According to GGA-PBEsol, the (10-10) surface of VSe in P63/mmc (12.7 Å film) has a magnetic moment of 1.01 μB/atom. At the GGA-PBE level, the (110) surface of half-Heusler MnPtSb (8.7-Å-thick slab) shows a magnetic moment of 1.34 μB/atom. According to r²SCAN, cubic ordered Zn0.5Cd0.5Ni2O4 in F-43m has a magnetic moment of 0.29 μB/atom. At the RPBE level, a 2D slab of TiVO4 shows a magnetic moment of 0.17 μB/atom.